C12H10N4O2 in C2/c; r2SCAN+rVV10; conduction-band effective mass: 5.00 m0
Na2Tl2B10O17 in C2/c; DFT-r2SCAN; conduction-band effective mass: 3.20 m0
Ra2Rh3O8 in P-1; DFT-r2SCAN; conduction-band effective mass: 5.60 m0
KPb2F5 in Cmcm; DFT-r2SCAN; conduction-band effective mass: 1.10 m0